formula, symmetry, system, functional, remark, WF [eV]
TaWS2Se2, "Cm, no. 8", "2D sheet, 1L", optB88-vdW, doubtful, 5.95
La4YGa5 (110) surface, "P4/mmm, no. 123", t_film = 7.8 Å, HSE06, -, 3.39
Ti6C2N (100) surface, "P4_2/mnm, no. 136", t_film = 7.4 Å, HISS, -, 3.01
CaPdGa2Ge (100) surface, "I4mm, no. 107", t_film = 6.2 Å, PBEsol, -, 4.03
Sc2RhZn (110) surface, "P4/mmm, no. 123", t_film = 6.8 Å, PBEsol, -, 3.77
Sn5Se5S (010) surface, "C2/m, no. 12", t_film = 8.7 Å, r²SCAN, -, 4.77
Sc4PtCu2Ga, R-3m, "(10-10) surface, 6.6 Å film", HSE06, -, 3.38
La2Ni2Ga (100) surface, "Cmmm, no. 65", t_film = 7.9 Å, rMS-RPBEl, -, 2.65
NbFe2Te3, "P2_1/m, no. 11", "2D sheet, N = 2 layers", rVV10, -, 4.55
CoNi, C2/m, "(001) surface, 15.1 Å film", PBEsol, -, 5.04
K2VBr6 (111) surface, "Fm-3m, no. 225", t_film = 17.6 Å, BEEF-vdW, -, 5.85
LaRhGeO (100) surface, "P4/nmm, no. 129", t_film = 10.3 Å, r²SCAN, -, 3.55
Mn2Rh3Sb (10-10) surface, "P-3m1, no. 164", t_film = 15.0 Å, HSE06, -, 4.25
TiNbWAl (110) surface, "F-43m, no. 216", t_film = 9.0 Å, LDA, -, 4.33
RuNiSi, -, "(001) thin film, ~10 Å thick, indexed on the ordered crystal's axes, outermost Ni replaced by Co", HSE06, doubtful, 4.44
La3Rh2In3 (010) surface, "C2/m, no. 12", t_film = 9.6 Å, HSEsol, -, 3.48
full-Heusler HfPd2Sn (110) surface, -, t_film = 11.5 Å, optB88-vdW, -, 4.50
Sr5Mg, -, "(10-10) thin film, approximately 12 Å in thickness, {11-20}-oriented with respect to the parent hexagonal axes", LDA, -, 1.17
Co3AuSn2 (10-10) surface, "P-3m1, no. 164", t_film = 11.2 Å, PBEsol, -, 4.60
Sc2Ni6Si (110) surface, "C2/m, no. 12", t_film = 8.6 Å, PBEsol, -, 3.79
TiCoGe (100) surface, "Pnma, no. 62", t_film = 12.3 Å, HSE06, -, 2.86
Zr8Cu (001) surface, "I4/mmm, no. 139", t_film = 6.3 Å, r²SCAN, -, 3.63
LaCo2P2 (100) surface, "P4/nmm, no. 129", t_film = 8.0 Å, SOGGA, -, 3.82
Co4PtNi, Pmm2, "(110) surface, 4.1 Å film", HSE06, doubtful, 4.60